Simulation summary

formula & case & theory & remark & result \\
\hline
CHCCHCHCC adsorbed on Ru(10-11) & - & RPBE//rev-vdW-DF2 & the same calculation in rev-vdW-DF2 missed its lab check & formation energy ΔE$_f$ with respect to gaseous CH$_4$ and H$_2$ 7.14 eV \\
interstitial oxygen in amorphous InGaZnO$_4$ & at a site where it rests at charge 0 as a peroxide ion, with O bonded to Ga at 1.86 Å, and O bonded to Zn at 2.01 Å, In at 2.15 Å, Fermi level at the conduction band minimum, against ½O2 & HSE06 & a learned potential made the glass; not checked against measurements, and a related check on crystals missed; a single hole may be bound too weakly; one site in one model & E$_f$ (q = -1) 0.30 eV \\
CC(O)CHCO adsorbed on the Mo (111) facet & - & optB88-vdW//rev-vdW-DF2 & the same calculation in rev-vdW-DF2 missed its lab check & ΔE$_f$ (vs. CH$_4$(g), H$_2$O(g), H$_2$(g)) 3.07 eV \\